Formula, Symmetry, Functional, Remark, Result
In3Ga3PAs5, P3m1, GGA-PBE, doubtful, shear modulus (Hill average) 27.29 GPa; Young's modulus (Hill average) 70.20 GPa; elastic constant C11 89.63 GPa; elastic constant C12 44.99 GPa; elastic constant C13 25.74 GPa; elastic constant C33 120.7 GPa
HfTiGe2Si2, C2, GGA-PBE, -, density of states within about 0.2 eV of the Fermi level 0.351 states/eV per atom